Computed values

According to DFT-r2SCAN, a neutral vacancy on the arsenic sublattice (next to 6 Nb) in TaNb7As2P6 (space group Cm, no. 8) (32 atoms per supercell, pure elements as reference) has a formation energy of 3.87 eV. At the DFT-HSE06 level, Ba3V2O8 (space group R-3m) shows a formation energy of -3.02 eV per atom. According to DFT-HSE06, Ni2Fe2CoPd2 (space group Pm, no. 6) (remark: doubtful: it includes the strain energy of another functional's geometry) has an energy of mixing from Ni2Fe2Co3 and Ni2Fe2Pd3 in the R3m structure of -13.61 meV/atom. At the r2SCAN+rVV10 level, a substitutional lead impurity at the germanium site in ordered Sn0.5Ge0.125Si0.375 (space group Amm2, no. 38) (1-in-4 replacement) shows a substitution energy of 0.80 eV.